{"formula": "ZnS2O6F2", "sg": "P-3, No. 147", "xc": "r²SCAN+rVV10", "B0 [GPa]": 24}
{"formula": "SrB2C2", "sg": "I4/mcm, No. 140", "xc": "HSE06 hybrid DFT", "calculated minimum direct band gap [eV]": 1.41, "calculated band gap including spin-orbit coupling [eV]": 0.85}